surface-hydroxylated m-HfO2(-111) (2.3 OH_t and 2.3 OH_br per nm²), Zr atom (in C4H12N2Zr; bonded to 2 N, and to 4 O of the surface) of the adsorbed product of the step O-H* + O-Zr(NMe2)3* → (O)2Zr(NMe2)2* + HNMe2 (earlier: Zr(NMe2)4 binds at O-H and loses NMe2 as HNMe2), coverage 0.76 per nm² by r²SCAN on r²SCAN+rVV10 geometries (remark: the product may have lower forms) -> ground-state partial charge on Zr from Bader analysis 2.46 e, atoms-in-molecules (AIM) charge on Zr with the core vacancy present and its charge counted 2.44 e, core-hole-induced increase in the adsorbate's Bader electron count (overestimates CT) 0.53
bare monoclinic ZrO2(-111), surface Zr atom (bonded to 6 O and H; 1.4 Å below the adsorbate-free surface's top heavy atom; one of 3 alike) beside intact adsorbed Si2H6, coverage 0.75 per nm² by r²SCAN on r²SCAN+rVV10 geometries (remark: at best metastable, as a reacted form is lower; less sure, as electrons probably drifted into a level that the hole pulls down) -> atoms-in-molecules (AIM) charge on Zr with the core vacancy present and its charge counted 2.61 e
HfZrO4 (space group Pc), C on O's site next to La on Hf's site, polar orthorhombic phase, Hf and Zr in alternate (001) planes, charge +1, on the O site with 2 Hf at 2.12 to 2.24 Å and 2 Zr at 2.15 to 2.26 Å by r²SCAN -> net Bader charge of one zirconium atom located 2.7 Å from the centre of the defect 2.53 e, net Bader charge of one hafnium atom located 2.7 Å from the centre of the defect 2.60 e, net Bader charge of one zirconium atom located 2.8 Å from the centre of the defect 2.56 e, net Bader charge of one oxygen atom located 3.2 Å from the centre of the defect -1.34 e, mean Bader charge per atom for 2 O atoms lying 3.3 Å from the defect center -1.32 e, net Bader charge of one oxygen atom located 3.8 Å from the centre of the defect -1.31 e